Calculated properties

According to r2SCAN + one-dimensional multiphonon theory with HSE06 coupling, a Mo atom occupying a Zr lattice site in monoclinic ZrO₂ (net spin 0 μB at charge +2 and 1 μB at charge +1) (remark: the host also self-traps holes; other routes probably dominate; depends on where the coupling is taken; such values missed their lab check badly, and real capture can be far faster) has a direct nonradiative multiphonon hole capture cross section at T = 300 K, initial charge state +1 of 1.8e-21 cm².
At the r2SCAN + one-dimensional multiphonon theory with HSE06 coupling level, a Cu interstitial defect in monoclinic HfO₂ [P2₁/c, #14] (net spin 1 μB at charge +2 and 0 μB at charge +1) (remark: one vibration describes it poorly; other routes probably dominate; depends on where the coupling is taken; such values missed their lab check badly, and real capture can be far faster) shows a direct multiphonon electron capture cross-section at 300 K, charge state +2 of 7.6e-21 cm².
At the r2SCAN + one-dimensional multiphonon theory with HSE06 coupling level, interstitial Si in 4H-SiC [P63mc] (net spin 1 μB at charge +3 and 0 μB at charge +2) (remark: one charge is never the lowest (negative U); other routes probably dominate; such values missed their lab check badly, and real capture can be far faster) shows a direct multiphonon electron capture cross-section at 300 K, charge state +3 of 5.3e-24 cm².
According to DD-r2SCAN + one-dimensional multiphonon theory with HSE06 coupling, an Ir interstitial defect in β-Si₃N₄ (net spin 1 μB at charge -2 and 0 μB at charge -3, in a metastable form at charge -3) (remark: one charge is never the lowest (negative U); the repulsion is overstated; such values missed their lab check badly, and real capture can be far faster) has a direct multiphonon electron capture cross-section at 300 K, charge state -2 of 1e-23 cm².
According to r2SCAN + one-dimensional multiphonon theory with HSE06 coupling, a S atom occupying an O lattice site in InGaZnO₄ [P2/m, #10] (with its cations ordered, on the O site with 1 Ga + 3 In neighbours at a mean 2.15 Å, net spin 0 μB at charge +6 and 1 μB at charge +5, in a metastable form at charge +6) (remark: it has rearranged away from the named sites; the same atoms are lower as another defect; one charge is never the lowest (negative U); an unsure charge correction; the carrier changes its orbital on the way; from an extrapolated curve; near or past the s-wave limit, so it only shows fast capture; such values missed their lab check badly, and real capture can be far faster) has a direct multiphonon electron capture cross-section at 300 K, charge state +6 of 1.2e-12 cm².
At the DD-r2SCAN + one-dimensional multiphonon theory with HSE06 coupling level, a Se atom occupying an O lattice site in α-Al₂O₃ (net spin 1 μB at charge +1 and 0 μB at charge 0) (remark: one charge is never the lowest (negative U); depends on where the coupling is taken; such values missed their lab check badly, and real capture can be far faster) shows a direct nonradiative multiphonon hole capture cross section at T = 300 K, initial charge state 0 of 5.1e-22 cm².
According to HISS + one-dimensional multiphonon theory with HSE06 coupling, an Ir interstitial defect in hexagonal GaN (net spin 0 μB at charge +3 and 1 μB at charge +2, in a metastable form at charge +2) (remark: one charge is never the lowest (negative U); the carrier changes its orbital on the way; from an extrapolated curve; other routes probably dominate; such values missed their lab check badly, and real capture can be far faster) has a direct multiphonon electron capture cross-section at 300 K, charge state +3 of 2.4e-17 cm².
According to HISS + one-dimensional multiphonon theory with HSE06 coupling, a defect pair of a H interstitial defect and an O-site vacancy in wurtzite ZnO [P6₃mc, #186] (net spin 0 μB at charge +3 and 1 μB at charge +2, in a metastable form at charge +2) (remark: one charge is never the lowest (negative U); the pair isn't bound at some charges; from an extrapolated curve; near or past the s-wave limit, so it only shows fast capture; such values missed their lab check badly, and real capture can be far faster) has a direct multiphonon electron capture cross-section at 300 K, charge state +3 of 2.3e-11 cm².
According to r2SCAN + one-dimensional multiphonon theory with HSE06 coupling, a F atom occupying an O lattice site in α-quartz SiO₂ (net spin 0 μB at charge +1 and 1 μB at charge 0) (remark: one charge is never the lowest (negative U); one vibration describes it poorly; from an extrapolated curve; other routes probably dominate; near or past the s-wave limit, so it only shows fast capture; such values missed their lab check badly, and real capture can be far faster) has a direct multiphonon electron capture cross-section at 300 K, charge state +1 of 1.5e-19 cm².
According to r2SCAN + one-dimensional multiphonon theory with HSE06 coupling, a Pt atom occupying a Ga lattice site in zinc-blende GaAs (net spin 2 μB at charge +1 and 3 μB at charge 0) (remark: the spin is unsure; from an extrapolated curve; such values missed their lab check badly, and real capture can be far faster) has a direct nonradiative multiphonon hole capture cross section at T = 300 K, initial charge state 0 of 1.8e-14 cm².
According to HISS + one-dimensional multiphonon theory with HSE06 coupling, Hg on Ga's site in β-Ga2O3 [C2/m] (on the Ga site with 6 O neighbours at a mean 2.00 Å, net spin 1 μB at charge 0 and 0 μB at charge -1) (remark: the host also self-traps holes; from an extrapolated curve; other routes probably dominate; near or past the s-wave limit, so it only shows fast capture; such values missed their lab check badly, and real capture can be far faster) has a direct nonradiative multiphonon hole capture cross section at T = 300 K, initial charge state -1 of 9.1e-17 cm².
At the HISS + one-dimensional multiphonon theory with HSE06 coupling level, a defect pair of a H interstitial defect and a Sn substitutional in diamond-cubic Ge [Fd3̄m, #227] (net spin 0 μB at charge +1 and 1 μB at charge 0, in a metastable form at charge +1) (remark: one charge is never the lowest (negative U); the pair isn't bound at some charges; one charge would lose its carrier to a band; such values missed their lab check badly, and real capture can be far faster) shows a direct nonradiative multiphonon hole capture cross section at T = 300 K, initial charge state 0 of 2.7e-15 cm².